RPBE on rescaled r2SCAN geometries run on cubic CoSi [P213], self-supporting film (orientation (100), thickness 0.88 nm), 16 atomic layers, both faces Co/Si-terminated and cut 0.87 Å above the next Co/Si layer (remark: functionals differ widely on its moments) finished: max. site magnetic moment = 0.32 μ_B, lowest signed atom-resolved magnetic moment (positive along the largest moment) = -0.20 μ_B, sum of local magnetic moments per 16-atom cell = 0.04 μ_B
DFT (PBEsol) run on hexagonal Co [P63/mmc], free-standing [0001] nanowire (d = 0.85 nm), 22 atoms per repeat (remark: a lower magnetic state may have been missed) finished: max. site magnetic moment = 1.91 μ_B, lowest signed atom-resolved magnetic moment (positive along the largest moment) = 1.61 μ_B, sum of local magnetic moments per 22-atom cell = 38.94 μ_B
PBEsol on rescaled r2SCAN geometries run on tetragonal NbAs [I41md], self-supporting film (orientation (100), thickness 0.52 nm), 3 atomic layers finished: max. site magnetic moment = 0.36 μ_B, lowest signed atom-resolved magnetic moment (positive along the largest moment) = -0.01 μ_B, sum of local magnetic moments per 12-atom cell = 0.79 μ_B
r2SCAN meta-GGA run on W [Im-3m], free-standing 0.48 nm thick (100) film, 3 atomic layers (remark: magnetic here, unlike the bulk, perhaps spuriously; functionals differ widely on its moments) finished: max. site magnetic moment = 0.87 μ_B, lowest signed atom-resolved magnetic moment (positive along the largest moment) = -0.16 μ_B, sum of local magnetic moments per 3-atom cell = 1.58 μ_B
PBEsol on rescaled r2SCAN geometries run on TaN [P-6m2], free-standing 0.44 nm thick (11-20) film, 3 atomic layers finished: max. site magnetic moment = 0.32 μ_B, lowest signed atom-resolved magnetic moment (positive along the largest moment) = 0.00 μ_B, sum of local magnetic moments per 6-atom cell = 0.70 μ_B
RPBE on rescaled PBEsol geometries run on cubic CoAl [Pm-3m], free-standing [100] nanowire (d = 0.55 nm), 6 atoms per repeat, as Al3Co3 (remark: its moments gain little, and may vanish with more k-points) finished: max. site magnetic moment = 0.77 μ_B, lowest signed atom-resolved magnetic moment (positive along the largest moment) = -0.02 μ_B, sum of local magnetic moments per 6-atom cell = 1.29 μ_B
r2SCAN meta-GGA run on Ir [Fm-3m], free-standing 0.68 nm thick (110) film, 5 atomic layers, with 9.5 F atoms/nm² adsorbed in an ordered layer on the top face (remark: magnetic here, unlike the bulk, perhaps spuriously; functionals differ widely on its moments) finished: max. site magnetic moment = 0.58 μ_B, lowest signed atom-resolved magnetic moment (positive along the largest moment) = 0.01 μ_B, sum of local magnetic moments per 6-atom cell = 1.05 μ_B
RPBE on rescaled r2SCAN geometries run on Ru [P63/mmc], free-standing 0.27 nm thick (11-20) film, 2 atomic layers (remark: functionals differ widely on its moments) finished: max. site magnetic moment = 0.19 μ_B, sum of local magnetic moments per 4-atom cell = 0.76 μ_B
r2SCAN meta-GGA run on cubic ZrN [Fm-3m], self-supporting film (orientation (111), thickness 0.4 nm), 3 atomic layers, both faces Zr-terminated (remark: magnetic here, unlike the bulk, perhaps spuriously) finished: max. site magnetic moment = 0.23 μ_B, lowest signed atom-resolved magnetic moment (positive along the largest moment) = 0.00 μ_B, sum of local magnetic moments per 3-atom cell = 0.46 μ_B
RPBE on rescaled r2SCAN geometries run on MoP [P-6m2], free-standing 0.96 nm diameter [0001] nanowire, 16 atoms per repeat, as Mo8P8 (remark: functionals differ widely on its moments) finished: max. site magnetic moment = 0.66 μ_B, lowest signed atom-resolved magnetic moment (positive along the largest moment) = -0.59 μ_B, sum of local magnetic moments per 16-atom cell = 0.12 μ_B
RPBE on rescaled r2SCAN geometries run on cubic Rh [Fm-3m], self-supporting film (orientation (110), thickness 0.67 nm), 5 atomic layers, with 9.8 F atoms/nm² adsorbed in an ordered layer on the top face (remark: functionals differ widely on its moments) finished: max. site magnetic moment = 0.00 μ_B
r2SCAN meta-GGA run on cubic Cu [Fm-3m], cleavage along a (111) plane doped with Nb at Cu sites, 4.52 Nb per nm² or 1 per 4 primitive cells of the plane, neutral cell, cut between atomic planes 2.06 Å apart finished: maximum local magnetic moment at a rigid opening of 0.25 Å = 0.56 μ_B, maximum local magnetic moment at a rigid opening of 0.45 Å = 0.58 μ_B, maximum local magnetic moment at a rigid opening of 0.5 Å = 0.59 μ_B, maximum local magnetic moment at a rigid opening of 0.65 Å = 0.59 μ_B, maximum local magnetic moment at a rigid opening of 0.9 Å = 0.58 μ_B, maximum local magnetic moment at a rigid opening of 1.4 Å = 0.56 μ_B
r2SCAN meta-GGA run on cubic TiN [Fm-3m], free-standing [110] nanowire (d = 0.57 nm), 8 atoms per repeat, as Ti4N4 (remark: magnetic here, unlike the bulk, perhaps spuriously) finished: max. site magnetic moment = 0.67 μ_B, lowest signed atom-resolved magnetic moment (positive along the largest moment) = -0.67 μ_B, sum of local magnetic moments per 8-atom cell = 0.00 μ_B
RPBE on rescaled r2SCAN geometries run on tetragonal MoSi2 [I4/mmm], free-standing [100] nanowire (d = 1.65 nm), 51 atoms per repeat, as Mo17Si34 (remark: functionals differ widely on its moments; its moments gain little, and may vanish with more k-points) finished: max. site magnetic moment = 0.00 μ_B